Calculated properties

Co diffusion via vacancies in AlSc (Pm-3m) (Sc-site substitutional–vacancy pair, vacancy also on the Sc site) was studied in PBEsol on r2SCAN geometries, where its local magnetic moment on Co in the most stable configuration equals 0 μB.